Calculated properties

Formula & Symmetry & System & Theory & Result \\
\hline
Y2ZnIn & Fm-3m & - & TASK & DOS within ~0.2 eV of E$_{F}$ 0.554 states/eV per atom; avg. Fermi velocity v$_{F}$ 4.702 10⁵ m/s \\
orthorhombic AlPt$_{4}$Ti & #65 & biaxially strained by +3% in the (001) plane, cell otherwise fixed & MVS & DOS within ~0.2 eV of E$_{F}$ 0.448 states/eV per atom \\
TaTiGe2 & P2/m & - & optB88-vdW & DOS within ~0.2 eV of E$_{F}$ 0.530 states/eV per atom; avg. Fermi velocity v$_{F}$ 4.632 10⁵ m/s \\
tetragonal GaNiIr$_{2}$ & #123 & - & optB86b-vdW & DOS within ~0.2 eV of E$_{F}$ 0.827 states/eV per atom; avg. Fermi velocity v$_{F}$ 3.234 10⁵ m/s \\